amorphous InGaZnO4 of low density (4.75 g/cm³), O atom (bonded to 3 Ga at 1.85 to 1.93 Å), defect-free, quenched sample 2 by r2SCAN (remark: such values missed their lab check; a learned potential made the glass) → NQCC C_Q for ¹⁷O 5.19 MHz, EFG asymmetry parameter η 0.77